Computed values

one N atom on free-standing monolayer h-BN with a 21.8° tilt boundary of pentagons and heptagons, with B-B bonds, the relaxed defect's two sides differ, and one is called the upper by RPBE-D3(0) on r2SCAN+rVV10 geometries (remark: r2SCAN+rVV10 missed the one such barrier measured; bonds of the sheet break open; changing places with one of the sheet's atoms may be far easier; partly strain, at r2SCAN+rVV10's lattice constant) → saddle-point energy for passage through the sheet relative to the isolated atom -1.59 eV, energy of the penetration transition state referenced to ½ N₂ 3.44 eV, energy at the transition state for passing through, with respect to adsorption on the pristine sheet -1.17 eV